{"compound": "Ag4HfSe4", "space_group": "No. 121", "method": "r2SCAN and r2SCAN+rVV10", "static permittivity": 9}
{"compound": "K3GaO3", "space_group": "C2/m", "method": "r²SCAN", "static permittivity": 8}
{"compound": "BaCaSi", "space_group": "Pnma", "method": "r²SCAN", "static permittivity": 30}
{"compound": "La3Si2O7Cl3", "space_group": "P21", "method": "r²SCAN", "static permittivity": 14}
{"compound": "BaHfGeO5", "space_group": "No. 15", "method": "r²SCAN", "static permittivity": 17}
{"compound": "BaCdP2O7", "space_group": "No. 2", "method": "r²SCAN", "static permittivity": 10}
{"compound": "Ba3GaN3", "space_group": "No. 176", "method": "r²SCAN", "static permittivity": 19}
{"compound": "Zn2AuGaTe4", "space_group": "No. 121", "method": "r2SCAN and r2SCAN+rVV10", "static permittivity": 13}